Simulation summary

| Compound | System | Theory | Remark | Mean H-N ICOHP for added H bonded to 1 N [eV] | Mean H-N bond order (ICOBI) for added H bonded to 1 N |
|---|---|---|---|---|---|
| otherwise clean (10-10) surface of β-Si3N4 at an adsorbed HBr coverage of 3.0 nm⁻² | periodic surface cell, 1.32 nm² in area | r2SCAN+rVV10 | a rebuilt layer, which a real surface needn't reach; from a provisional projection | -8.59 | 0.83 |